Calculated properties

[r2SCAN+rVV10] K3TlCe2S6 in C2/m, No. 12: potassium 3p occupation number per atom = 6.0, centre of gravity of the occupied K 3p states with respect to the top of the valence band = -13.49 eV, thallium 6s occupation number per atom = 1.9, centre of gravity of the occupied Tl 6s states with respect to the top of the valence band = -3.79 eV, thallium 6p occupation number per atom = 1.0, cerium 5d occupation number per atom = 2.1
[DFT (r2SCAN)] Zr5GeSb2 in I4/mcm, No. 140: antimony 5s occupation number per atom = 1.4, occupied Sb 5s band centre relative to EF = -10.32 eV, antimony 5p occupation number per atom = 3.6, occupied Sb 5p band centre relative to EF = -3.73 eV
[DFT (r2SCAN)] TmPtAs in P6_3/mmc, No. 194: thulium 5d occupation number per atom = 2.1, occupied Tm 5d band centre relative to EF = -3.38 eV, platinum 5d occupation number per atom = 8.9, occupied Pt 5d band centre relative to EF = -3.82 eV, arsenic 4s occupation number per atom = 1.5, occupied As 4s band centre relative to EF = -12.09 eV
[DFT (r2SCAN)] BaC6 in P6_3/mmc, No. 194: barium 5p occupation number per atom = 5.9, occupied Ba 5p band centre relative to EF = -14.48 eV, carbon 2p occupation number per atom = 3.0, occupied C 2p band centre relative to EF = -7.82 eV
[r2SCAN+rVV10] Fr2ZrAg2Po4 in C222, No. 21: zirconium 4d occupation number per atom = 2.9, centre of gravity of the occupied Zr 4d states with respect to the top of the valence band = -1.86 eV, silver 4d occupation number per atom = 9.8, centre of gravity of the occupied Ag 4d states with respect to the top of the valence band = -4.03 eV, polonium 6p occupation number per atom = 4.7, centre of gravity of the occupied Po 6p states with respect to the top of the valence band = -1.89 eV
[DFT (r2SCAN)] ZnAt2O6 in P2_1, No. 4: zinc 3d occupation number per atom = 9.9, centre of gravity of the occupied Zn 3d states with respect to the top of the valence band = -4.15 eV, astatine 6p occupation number per atom = 2.0, centre of gravity of the occupied At 6p states with respect to the top of the valence band = -5.13 eV, oxygen 2p occupation number per atom = 5.0, centre of gravity of the occupied O 2p states with respect to the top of the valence band = -2.48 eV
[r2SCAN+rVV10] Ba8Sb5Br in I-4: bromine 4p occupation number per atom = 5.8, centre of gravity of the occupied Br 4p states with respect to the top of the valence band = -4.71 eV
[DFT (r2SCAN)] LaPdCuIn in R3m: copper 3d occupation number per atom = 9.7, occupied Cu 3d band centre relative to EF = -3.13 eV, indium 5s occupation number per atom = 1.2, occupied In 5s band centre relative to EF = -6.07 eV, indium 5p occupation number per atom = 2.3, occupied In 5p band centre relative to EF = -2.40 eV
[DFT (r2SCAN)] Sc3AsTe in P2_1/m, No. 11: scandium 3d occupation number per atom = 1.9, occupied Sc 3d band centre relative to EF = -2.00 eV, arsenic 4s occupation number per atom = 1.6, occupied As 4s band centre relative to EF = -11.66 eV, arsenic 4p occupation number per atom = 4.1, occupied As 4p band centre relative to EF = -3.59 eV
[DFT (r2SCAN)] Sc3Zr2Bi3 in P6_3/mcm, No. 193: bismuth 6p occupation number per atom = 3.8, occupied Bi 6p band centre relative to EF = -3.50 eV
[DFT (r2SCAN)] ordered Ba0.5Sr0.5Si2O2N2 in P1, No. 1: nitrogen 2p occupation number per atom = 4.6, centre of gravity of the occupied N 2p states with respect to the top of the valence band = -3.50 eV
[DFT (r2SCAN)] Ca2Pd6InB in C2/m, No. 12: palladium 4d occupation number per atom = 9.4, occupied Pd 4d band centre relative to EF = -2.93 eV, indium 5s occupation number per atom = 1.3, occupied In 5s band centre relative to EF = -6.07 eV, indium 5p occupation number per atom = 2.4, occupied In 5p band centre relative to EF = -2.53 eV
[DFT (r2SCAN)] LaCu3Si in Cmcm, No. 63: lanthanum 5d occupation number per atom = 2.4, occupied La 5d band centre relative to EF = -2.37 eV, lanthanum 4f occupation number per atom = 0.2, occupied La 4f band centre relative to EF = -1.94 eV, copper 3d occupation number per atom = 9.7, occupied Cu 3d band centre relative to EF = -3.00 eV
[DFT (r2SCAN)] NbIrGe in Pnma, No. 62: germanium 4p occupation number per atom = 2.9, occupied Ge 4p band centre relative to EF = -4.63 eV
[DFT (r2SCAN)] silver bismuth sulfide (AgBiS2) in C2/c, No. 15: silver 4d occupation number per atom = 9.8, centre of gravity of the occupied Ag 4d states with respect to the top of the valence band = -3.15 eV, bismuth 6s occupation number per atom = 1.9, centre of gravity of the occupied Bi 6s states with respect to the top of the valence band = -10.46 eV, bismuth 6p occupation number per atom = 2.3, sulfur 3p occupation number per atom = 4.7
[DFT (r2SCAN)] Pd3AuSb6Te2 in R-3, No. 148: palladium 4d occupation number per atom = 9.2, occupied Pd 4d band centre relative to EF = -3.82 eV, gold 5d occupation number per atom = 9.5, occupied Au 5d band centre relative to EF = -5.45 eV, antimony 5s occupation number per atom = 1.8, occupied Sb 5s band centre relative to EF = -9.34 eV
[DFT (r2SCAN)] MnCo5 in Cmmm, No. 65: manganese 3d occupation number per atom = 5.8, occupied Mn 3d band centre relative to EF = -2.29 eV, cobalt 3d occupation number per atom = 7.8, occupied Co 3d band centre relative to EF = -2.67 eV
[DFT (r2SCAN)] Cs2TlTiOF5 in I4mm, No. 107: cesium 5p occupation number per atom = 5.9, centre of gravity of the occupied Cs 5p states with respect to the top of the valence band = -6.53 eV, thallium 6s occupation number per atom = 1.8, centre of gravity of the occupied Tl 6s states with respect to the top of the valence band = -2.33 eV, thallium 6p occupation number per atom = 0.5, centre of gravity of the occupied Tl 6p states with respect to the top of the valence band = -4.03 eV
[DFT (r2SCAN)] LaCe2Pd4Ge2Si2 in Immm, No. 71: cerium 4f occupation number per atom = 1.1, occupied Ce 4f band centre relative to EF = -0.38 eV, palladium 4d occupation number per atom = 9.2, occupied Pd 4d band centre relative to EF = -3.72 eV, germanium 4s occupation number per atom = 1.3, occupied Ge 4s band centre relative to EF = -8.53 eV
[r2SCAN+rVV10] Sr3Ce2UP6 in C2/m: phosphorus 3p occupation number per atom = 4.1, occupied P 3p band centre relative to EF = -1.82 eV
[r2SCAN+rVV10] Tl5AcSe4 in C2/m, No. 12: thallium 6s occupation number per atom = 1.8, centre of gravity of the occupied Tl 6s states with respect to the top of the valence band = -4.83 eV, thallium 6p occupation number per atom = 1.1, actinium 6d occupation number per atom = 1.8, actinium 5f occupation number per atom = 0.5, centre of gravity of the occupied Ac 5f states with respect to the top of the valence band = -2.40 eV
[DFT (r2SCAN)] LaNi4Zn in F-43m: zinc 3d occupation number per atom = 10, occupied Zn 3d band centre relative to EF = -7.26 eV
[DFT (r2SCAN)] HoIrSn in P-62m, No. 189: tin 5p occupation number per atom = 2.7, occupied Sn 5p band centre relative to EF = -3.20 eV
[r2SCAN+rVV10] KNaPaTe3 in P2_1/m, No. 11: potassium 3p occupation number per atom = 6.0, centre of gravity of the occupied K 3p states with respect to the top of the valence band = -14.25 eV, protactinium 6d occupation number per atom = 2.5, protactinium 5f occupation number per atom = 1.8, centre of gravity of the occupied Pa 5f states with respect to the top of the valence band = -0.68 eV, tellurium 5s occupation number per atom = 1.7